DFT results

When an O atom (bonded to 2 In and 2 Zn; 3.30 Å from the defect) at interstitial H (charge +1; as a hydroxyl; nearest metals In at 2.5 Å, In at 2.6 Å, Zn at 2.7 Å, In at 2.8 Å and Zn at 2.9 Å) in amorphous In-Zn oxide (In:Zn = 2:1) is calculated with r2SCAN (remark: not checked against measurements; a learned potential made the glass; without the cell's charged background, about 0.2 eV higher per unit of positive charge; with the core hole its sign may differ), the initial-state contribution to the O 1s binding energy shift from the average over O atoms in the defect-free film is 0.12 eV and the O 1s BE shift (initial state only, same atom, defective minus pristine) is 0.00 eV.